Calculated properties

| compound | case | theory | remark | result |
|---|---|---|---|---|
| Sn–O bond cleavage in Sn(OH)₂F-OSn(OH)₃ (a cluster model of SnO₂) by H₃PO₄ in aqueous solution | 3 additional explicit waters, etchant concentration 1 mol/L, via initial coordination of the entering group to the metal | LC-ωPBE-D3(BJ)/SMD//B3LYP-D4 | this method missed its lab check; the change with temperature is unreliable; rough, as its top isn't a saddle; the metal has fewer neighbors than in many solids, so may react far more easily than its film; the metal may hold too few waters; ωB97M-V's barriers on metals are below measured ones; forms with a further bridge, which can be much lower, were left out | log10 of the Eyring rate per bond in s⁻¹ (80 °C, 1 mol/L of etchant) 4.2; log10 of the Eyring rate per bond in s⁻¹ (160 °C, 1 mol/L of etchant) 5.8 |
| InGaZnO₄ in a low-density amorphous state at 5.24 g/cm³ | O atom (neighbours Ga at 1.88 Å (which has 4 O), Zn at 2.01 Å (4 O), Zn at 2.02 Å (4 O), Zn at 2.14 Å (4 O)), quenched structure 8, no defects, broadening of 1 eV, energy axis shifted so the ZnO peak matches experiment | LAK with a full core hole on r²SCAN geometries | not checked against measurements; a learned potential made the glass | peak cross-section of the O K-edge absorption (1st of 2 peaks) 1.22 Mb; peak cross-section of the O K-edge absorption (2nd of 2 peaks) 0.42 Mb |
| a-InGaZnO (In:Ga:Zn = 1:3:2) | Ga atom (with a share of the trapped electrons; neighbours O at 1.81, 1.93 and 1.99 Å; nearest metal Ga at 2.66 Å; 1.48 Å from the defect) at an O vacancy (charge 0; the missing O was bonded to 2 Ga and 1 Zn; nearest metals Ga at 1.5 Å, Ga at 1.5 Å, Zn at 2.0 Å, Ga at 2.9 Å and Zn at 3.5 Å) | r2SCAN | not checked against measurements; a learned potential made the glass; with the core hole its sign may differ | initial-state Ga 1s binding-energy shift (relative to its element's mean in the defect-free film) 0.47 eV; initial-state Ga 1s binding-energy shift (relative to the same atom without the defect) 0.42 eV |
| the reaction 3 Ni(dmap)2(g) + 1/2 [AlCl3]2(g) + 3/2 H2(g) → Ni3Al(s) + 3 Hdmap(g) + 3 CH3N(CH3)CH2C(CH3)O(g) + 3 HCl(g) | Hdmap: 1-dimethylamino-2-propanol, dmap: 1-dimethylamino-2-propoxide | ωB97M-V with measured sublimation enthalpies and rev-vdW-DF2's formation energy of the solid | this method missed its lab check | reaction enthalpy at 298 K 1.77 eV |